* Ba2Cu2MnO2Se2 [I4/mmm]: DFT (r2SCAN) magnetic moment 0.5 μB per atom
* cubic Li2PtBr6 [Fm-3m, no. 225]: DFT (PBEsol) electron effective mass 0.35 electron masses
* orthorhombic BaSrZr2O6 [Pmma, no. 51], 67% unlike-species pairs, Pmma ordering: MACE-MPA-0 (machine-learned potential) highest zone-centre vibration of the computed cell 745.4 cm⁻¹, energy relative to the Imm2 order 3.969 meV/atom
* orthorhombic Mn4Co3Ni [Amm2, no. 38], constrained to the Ti4Co3Ni lattice: DFT (PBEsol) magnetic moment 2.2 μB per atom